LuY3LaP5 (Cm) by r2SCAN meta-GGA => N(E) within ~0.4 eV of EF 0.085 states/eV per atom
PuGe3 (P4/mmm) by DFT (PBEsol) => N(E) within ~0.4 eV of EF 1.209 states/eV per atom, largest local magnetic moment (spin contribution) 4.557 Bohr magnetons
Pb2Sn3HgTe6 (P-1) by TM => N(E) within ~0.4 eV of EF 0.321 states/eV per atom
VWO5 (C2/c) by r2SCAN meta-GGA => N(E) within ~0.4 eV of EF 0.384 states/eV per atom
GaY8P3Se4 (R-3m) by r2SCAN+SOC => N(E) within ~0.4 eV of EF 0.270 states/eV per atom
TiZr4HfSc2 (P4/mmm), neutral antisite Ti on the Sc sublattice (TiSc) (next to 4 Hf and 8 Zr), 32-atom supercell by DFT (PBEsol) => N(E) within ~0.4 eV of EF 1.453 states/eV per atom
HfSe3 (P21/m), Au substituting for Se (site 1 of 3), 1 in 24 by rVV10 => N(E) within ~0.4 eV of EF 0.192 states/eV per atom
InCo4Se8 (F-43m), Ge incorporated on the In sublattice (GeIn), 1/4 substitution by HSE06 hybrid DFT => N(E) within ~0.4 eV of EF 0.261 states/eV per atom
CuBaO2 (P3_121), neutral vacancy on the Cu sublattice (VCu), 36-atom supercell by r2SCAN+D3(BJ)-ATM => N(E) within ~0.4 eV of EF 0.472 states/eV per atom
Li6Co4TiHf5 (Amm2) by DFT (PBEsol) => N(E) within ~0.4 eV of EF 0.750 states/eV per atom, mixing enthalpy with respect to P-62m Hf3Co2Li3 and P-62m Ti3Co2Li3 7.265 meV per atom
Al5Ag4Ca2 (Fmmm), Cd incorporated on the Al sublattice (CdAl) (site 3 of 3), 1/15 substitution by HSE12s => N(E) within ~0.4 eV of EF 0.282 states/eV per atom
NiAu3 (C2/m) by BEEF-vdW => N(E) within ~0.4 eV of EF 0.713 states/eV per atom
InNiRh2C (P4/mmm) by HSE06 hybrid DFT => N(E) within ~0.4 eV of EF 0.348 states/eV per atom
VNb3N4 (P3m1), neutral vacancy on the Nb sublattice (v_Nb) (site 3 of 3), 32-atom supercell by vdW-DF-cx => N(E) within ~0.4 eV of EF 0.559 states/eV per atom
SnRuBa2O6 (Fm-3m), neutral interstitial Sn (Sn_i), 30-atom supercell by DFT (PBEsol) => N(E) within ~0.4 eV of EF 0.316 states/eV per atom, spin polarisation of the electronic states near the Fermi level -59.74 %, total spin moment per cell 4 Bohr magnetons, largest local magnetic moment (spin contribution) 0.897 Bohr magnetons
Hf3VC2As2 (P3m1) by SCAN+rVV10 => N(E) within ~0.4 eV of EF 0.437 states/eV per atom